First-principles data

Within rev-vdW-DF2, CO on Si-terminated C54-TiSi₂(111) (remark: this method missed its lab check) is found to have an Ead (negative = bound) of -1.33 eV and a formation energy (gas-phase references: CH₄, H₂O, H₂) of 1.42 eV.
Within r²SCAN+rVV10//rev-vdW-DF2, Mo(111) with adsorbed H₂ (remark: the same calculation in rev-vdW-DF2 missed its lab check) is found to have an Ead (negative = bound) of -0.30 eV.